Calculated properties

crystal	space group	system	theory	remark	result
amorphous Al₂O₃ with 7.2×10¹⁴ OH/cm²	-	reaction SiH2Cl2 → SiH2Cl* + Cl*, 1.11 nm² cell, gas at 10 Pa	transition-state theory on optB88-vdW//r2SCAN+rVV10	r2SCAN+rVV10 missed its lab check on sticking probabilities; a product has no bond to the surface, and might desorb; includes a surface proton's move; one patch of a glass that a learned potential made; other bonds change too; the product can fall back, so it assumes a further step that takes 1 s; the slab has a lower form; with estimated vibrations	log10 of the site-normalised net rate (s⁻¹) at 150 °C, parallel reactions not considered -4.1; log10 of the site-normalised net rate (s⁻¹) at 250 °C, parallel reactions not considered -6.0; log10 of the site-normalised net rate (s⁻¹) at 350 °C, parallel reactions not considered -7.2; log10 of the site-normalised net rate (s⁻¹) at 450 °C, parallel reactions not considered -8.1
the reaction SiH3Cl* → SiH3* + Cl* on Si-terminated C54-TiSi2(111)	-	-	optB88-vdW//rev-vdW-DF2	the same calculation in rev-vdW-DF2 missed its lab check	transition-state level on the energy profile, with the gas-phase reactant as zero 0.02 eV
Al3Lu	Pm-3m	stoichiometric crystal	RPBE + transition-state theory with r2SCAN vibrations	the same calculation in r2SCAN missed its lab check on diffusion in compounds; a lower path may exist	Ea of the net-transport (non-tracer) diffusivity of Al at 300 °C 1.74 eV; log₁₀ of the Al diffusivity for net mass transport (not the tracer diffusivity) in cm²/s at 100 °C -23.8; log₁₀ of the Al diffusivity for net mass transport (not the tracer diffusivity) in cm²/s at 300 °C -15.6; log₁₀ of the Al diffusivity for net mass transport (not the tracer diffusivity) in cm²/s at 400 °C -13.3
As2Se3	C2/m	Ge on As's site, on the 4i site with 6 Se neighbours at a mean 2.68 Å	HSE06 hybrid DFT	-	r_min(Ge–Se), charge state q = +1 2.36 Å; distance of the Ge atom from the lattice site, charge +1 0.83 Å; r_min(Ge–Se), charge state q = -1 2.64 Å; distance of the Ge atom from the lattice site, charge -1 0.08 Å
amorphous SiO₂ with 4.1×10¹⁴ OH/cm²	-	reaction O-H* + Ru(EtCp)(dmpd) → O-Ru(EtCp)* + Hdmpd (Ru(EtCp)(dmpd) = (2,4-dimethylpentadienyl)(ethylcyclopentadienyl)ruthenium) at a full inhibitor layer of (dimethylamino)trimethylsilane (bound by SiMe3(NMe2) + H* → SiC3H9* + C2H7N; 2.8 per nm²), 1.45 nm² cell	r2SCAN+rVV10	not checked against measurements; one patch of a glass that a learned potential made; the slab has a lower form	ΔE_rxn (separated reactants → adsorbed products) 1.54 eV; reaction energy between isolated reactants and isolated products 1.42 eV
surface reaction between Al(CH₃)₃Cl* and WCl₄* giving Al(CH₃)₂Cl* and W(CH₃)Cl₄* on tungsten (110)	-	-	optB88-vdW//rev-vdW-DF2	the same calculation in rev-vdW-DF2 missed its lab check; a bond is so stretched that an adsorbate may be little more than its pieces; the barrier may be far too high, as the path may not begin at the reactant's lowest pose; the path may not begin at the reactant's pose; only an estimate, as no saddle converged	reaction barrier referenced to the separately adsorbed reactants 1.52 eV
the aqueous cleavage of the Ti-N bond of Ti(OH)3-NH2 (a cluster model of the oxidised surface of a nitride of Ti) by HF2⁻	-	3 further explicit waters, etchant at 1 mol/L, a path on which the metal first binds the new group	LC-ωPBE-D3(BJ)/SMD//B3LYP-D4	this method missed its lab check; the metal has fewer neighbors than in many solids, so may react far more easily than its film; the metal may hold too few waters; ωB97M-V's barriers on metals are below measured ones	Gibbs free energy barrier at 25 °C (largest rise from the reactants or any preceding minimum) 26.8 kJ/mol; log10 of the pseudo-first-order Eyring rate constant per bond in s⁻¹ at 25 °C and 1 mol/L etchant 8.1
uncovered (110) face of molybdenum	-	Zn atom (in C2H5Zn; bonded to C, and to 3 Mo of the surface) of the adsorbed product of the step ZnEt2 → ZnEt* + Et*, coverage 0.89 per nm²	PBEsol ΔSCF on r2SCAN+rVV10 geometries	not checked against measurements; the product may have lower forms	core-level Zn 2p3/2 binding-energy shift (relative to Zn bonded to 2 C in gaseous ZnEt2, after adding the adsorbate-free surface's work function) -2.64 eV
amorphous HfSiO₄ network	-	reaction Hf-O + NH3 → Hf-NH2 + H-O of one molecule with one Hf-O bond, at one 2.07 Å bond picked as typical, with the attacked Hf bonded to 6 O, and the leaving O to 1 Si and 2 Hf at angles of 100° and 141° to the bond, at the transition state	r2SCAN+rVV10	a learned potential made the glass; the attacked bond doesn't fully break	partial charge of the attacked hafnium from Bader analysis 2.65 e; q_Bader(leaving O) -1.42 e; Bader charge of the molecule-derived N -1.35 e; Bader charge on the transferred H atom 0.62 e
clean β-Si₃N₄(0001) slab	-	surface Si atom (bonded to 3 N, and to Cl of the adsorbate; 0.2 Å below the adsorbate-free surface's top heavy atom) beside reacted BCl3 (split into BCl2 (on N and Si) and Cl (on Si)), coverage 0.67 per nm²	r2SCAN ΔSCF on r2SCAN+rVV10 geometries	its lab check passed, but had no case like this; the surface is metastable, as it has a lower form; other products may be lower	EB(Si 2p3/2) (adsorbate-free surface E_vac = 0, calibrated to one experimental line) 108.02 eV; ΔBE(Si 2p3/2) vs. the substrate peak 1.22 eV; initial-state part of BE(Si 2p3/2) − BE(substrate Si 2p3/2) 1.19 eV; final-state relaxation term in BE(Si 2p3/2) − BE(substrate Si 2p3/2) 0.03 eV
tetragonal RuO₂ (ruthenium oxide)	P4₂/mnm	point defect Hᵢ, most stable site, H next to 1 O	r2SCAN meta-GGA	run without spin, though r2SCAN would give the crystal moments	minimum H-O distance 0.99 Å; distance from H to the nearest ideal O lattice site 1.22 Å
2H-MoS₂ (space group P63/mmc) with As replacing 1% of the S atoms (3.7×10²⁰ cm⁻³)	-	bulk layered crystal, periodic array of neutral dopants, at the undoped r2SCAN+rVV10 lattice, no spin-orbit coupling	r2SCAN on r2SCAN+rVV10 geometries	not checked against measurements	distance of EF below the VB edge (undoped host, equal number of holes, jellium countercharge) 0.240 eV